Simulation summary

* Pd3Pb [Pm-3m]: r2SCAN modulus of rigidity (G) 50 GPa, Young modulus 134 GPa